Computed values

Pb2(C2O4)Br2 (space group C2/m) | hybrid DFT (HSE06) | calculated E_g 3.80 eV
BaSr2Ge3O9 (space group P-1) | r2SCAN + SOC | spin splitting of the valence band 0.00 meV | VB spin-splitting coefficient α 0.00 eV Å | spin splitting Δ_CB 0.00 meV | coefficient α of the linear-in-k spin splitting in the conduction band 0.00 eV Å
Zn2Ga5Al4 (space group P-1) | DFT (r2SCAN) | Zn 3d partial density of states at the Fermi level per eV per Zn atom 0.013 | Ga 4s partial density of states at the Fermi level per eV per Ga atom 0.13 | Ga 4p partial density of states at the Fermi level per eV per Ga atom 0.24 | Al 3p partial density of states at the Fermi level per eV per Al atom 0.23
Rh5Pt2 (space group I4/mmm) | DFT (r2SCAN) (remark: metallic, and in good metals electrons carry most of the heat) | bulk/shear modulus ratio 2.21 | speed of longitudinal sound waves 5.45 km/s | transverse elastic wave velocity v_t 2.89 km/s | average elastic wave velocity v_m 3.23 km/s | Debye temp. 397 K | lower limit of lattice thermal conductivity 1.1 W/(m K)
Ta2WGa2 (space group P4/mbm) | DFT (r2SCAN) | rigidity modulus 112 GPa | Young's modulus (Y) 286 GPa | Poisson's ratio ν 0.28 | crystal density 14.3 g/cm³ | incompressibility K 215 GPa | Ranganathan–Ostoja-Starzewski anisotropy index 0.78
Na4RhPu3S8 (space group R-3m) | DFT (r2SCAN) | atomic volume 22.1 Å^3/atom
ytterbium phosphate (space group I4_1/a) | DFT (r2SCAN) | effective hole mass parallel to the ab plane 4.0 m_0 | hole effective mass along the c axis 7.3 m_0
VNi4Pt3 (space group I4/mmm) | DFT (r2SCAN) | calculated fundamental gap including spin–orbit effects 0.00 eV
Sr3Ga2Al4 (space group C2/m) | DFT (r2SCAN) | plasma energy 2.51 eV | √⟨v_F²⟩ 4.16 ×10⁵ m/s | ρ_0 × λ 34.8 ×10⁻¹⁶ Ω m² | lowest plasma frequency ω_p 1.99 eV | maximum plasma frequency 3.16 eV | product of resistivity and electron mean free path along the most favourable axis 21.9 ×10⁻¹⁶ Ω m²
YScIrAg (space group F-43m) | DFT (r2SCAN) | L* (CIELAB colour) 72 | CIE a* 1 | color parameter b* 8 | metric chroma C*_ab 8
BaSrAsH (space group P6_3mc) | r2SCAN+rVV10 shifted to the HSE06 gap | calculated optical absorption onset relative to E_g 0.18 eV | direct absorption edge (α = 10 μm⁻¹) 2.77 eV | absorption coefficient at 589 nm from direct transitions 0.00 per μm | ideal solar conversion efficiency of a 0.5 micron thick PV cell without phonon-assisted absorption 9.0 %
Ca3Y2Sb3O14 (space group C2/m) | DFT (r2SCAN) (remark: metallic, and in good metals electrons carry most of the heat) | bulk/shear modulus ratio 1.75 | speed of longitudinal sound waves 7.09 km/s | transverse elastic wave velocity v_t 4.04 km/s | average elastic wave velocity v_m 4.49 km/s | Debye temp. 567 K | lower limit of lattice thermal conductivity 1.5 W/(m K)